{"compound": "gas-phase reaction Ir(CH2CHCH2)(CO)3 → Ir(CO)3 + CH2CHCH2", "method": "a collision-limit estimate on r2SCAN-D4//PBE0-D3(BJ) with Lindemann falloff", "remark": "not checked against measurements", "log10 of an upper bound on the rate constant in s⁻¹ (300 °C, in 100 Pa of N2)": -2.2}
{"compound": "gas-phase reaction Ni(acac)2 → Ni(CH3C(O)CHCO)(acac) + CH3", "system": "acac: acetylacetonate", "method": "a collision-limit estimate on CCSD(T)//PBE0-D3(BJ) with Lindemann falloff", "remark": "not checked against measurements; a ground state's spin is unsure", "log10 of an upper bound on the rate constant in s⁻¹ (300 °C, in 100 Pa of N2)": -8.0}
{"compound": "gas-phase reaction CH2CHCCH → CH2CCCH + H", "method": "a collision-limit estimate on CCSD(T)//PBE0-D3(BJ) with Lindemann falloff", "remark": "not checked against measurements", "log10 of an upper bound on the rate constant in s⁻¹ (300 °C, in 100 Pa of N2)": -21.5}
{"compound": "gas-phase reaction Al(C2H5)F2 → Al(C2H5)F + F", "method": "a collision-limit estimate on PBE0-D3(BJ) with Lindemann falloff", "remark": "not checked against measurements", "log10 of an upper bound on the rate constant in s⁻¹ (300 °C, in 100 Pa of N2)": -40.3}
{"compound": "gas-phase reaction Ir(cod)Cp → IrCp + cod", "system": "cod: 1,5-cyclooctadiene", "method": "a collision-limit estimate on ωB97M(2)//PBE0-D3(BJ) with Lindemann falloff", "remark": "not checked against measurements; the products need a change of spin", "log10 of an upper bound on the rate constant in s⁻¹ (300 °C, in 100 Pa of N2)": -27.9}
{"compound": "gas-phase reaction CH3NHCHCH2 → CH3NCHCH2 + H", "method": "a collision-limit estimate on CCSD(T)//PBE0-D3(BJ) with Lindemann falloff", "remark": "not checked against measurements", "log10 of an upper bound on the rate constant in s⁻¹ (300 °C, in 100 Pa of N2)": -16.1}
{"compound": "gas-phase reaction AlH(N(CH3)2)2 → AlH(N(CH3)2) + N(CH3)2", "method": "a collision-limit estimate on PBE0-D3(BJ) with Lindemann falloff", "remark": "not checked against measurements", "log10 of an upper bound on the rate constant in s⁻¹ (300 °C, in 100 Pa of N2)": -13.0}
{"compound": "the gas-phase reaction Sc(Me-amd)Cp2 → Sc(CH3NC(CH3)NCH2)Cp2 + H", "system": "Me-amd: N,N'-dimethylacetamidinate", "method": "a collision-limit estimate on r2SCAN-D4//PBE0-D3(BJ) with Lindemann falloff", "remark": "not checked against measurements", "log10 of an upper bound on the rate constant in s⁻¹ (300 °C, in 100 Pa of N2)": -14.1}